Simulation summary

When Zn_Pd in PdTa3 (space group Pm-3n) (1 in every 8 substituted) is calculated with DFT-r2SCAN, the unit-cell edge length a is 5.161 Å, the average bond length at the dopant site (12 nearest neighbors) is 2.851 Å and the relative change in volume per atom is -0.211 %.

When the (110) surface of Ti4Nb4Rh (space group I4/mmm) (13.6 Å film) is calculated with HISS (remark: doubtful: it includes the strain energy of another functional's geometry), the γ_surf is 2.3 J/m².

When a neutral V vacancy in Ti5VAu2 (space group P-4m2) (32-atom cell) is calculated with DFT-r2SCAN, the mean outward NN displacement Δr around the defect is 0.005 Å and the largest displacement of a host atom is 0.062 Å.

We ran vdW-DF-cx on a neutral Ga vacancy (9-fold site) in Ag6InGa8 (space group R-3) (30-atom cell) and found that its density of states within about 0.4 eV of the Fermi energy is 0.311 states/eV per atom.